{"formula": "CeCoAl", "sg": "Cmcm, orthorhombic", "xc": "PBE", "atomic volume [Å³/atom]": 20.7}
{"formula": "TmPt2Al", "sg": "R-3m", "xc": "PBE", "formation energy [eV per atom]": -1.17}
{"formula": "Sr2C6(CO3)F2", "sg": "Amm2", "xc": "r2SCAN+rVV10", "atomic volume [Å³/atom]": 12.8}
{"formula": "K2NbBr4F2", "sg": "C2/m", "xc": "r2SCAN+rVV10", "net magnetization [μB/atom]": 0.00}
{"formula": "Ti2NbAl", "sg": "I4/mmm, tetragonal", "xc": "r²SCAN", "density ρ [g/cm³]": 5.34, "E_hull (compound itself excluded from the hull) [meV per atom]": 63, "cohesive energy (E_coh) [eV per atom]": 5.09, "DOS(E_F) [per eV per atom]": 1.08}
{"formula": "CuScF6", "sg": "P21/c, monoclinic", "xc": "PBE", "formation energy [eV per atom]": -2.62}
{"formula": "LiVO3", "sg": "C2/m", "measured": "LiVO3 (C2/c): density 3.005 g/cm³ (single crystal, Archimedes)", "xc": "r2SCAN+rVV10", "density ρ [g/cm³]": 2.67, "cohesive energy (E_coh) [eV per atom]": 5.55}
{"formula": "NiAuSb2", "sg": "P-3m1, trigonal", "xc": "r²SCAN", "atomic volume [Å³/atom]": 20.4}
{"formula": "iridium trifluoride (IrF3)", "sg": "R-3c, rhombohedral", "xc": "HSE06", "computed lowest direct bandgap [eV]": 3.44}
{"formula": "Rh4Bi2SbAs", "sg": "Pm, monoclinic", "xc": "r²SCAN", "bulk modulus K [GPa]": 126}
{"formula": "Ba2La2Cu2ZnSiO10", "sg": "Aea2, orthorhombic", "xc": "r²SCAN", "formation energy [eV per atom]": -2.55}
{"formula": "K3NBr6", "sg": "C2/m, monoclinic", "xc": "HSE06", "computed energy band gap [eV]": 3.00}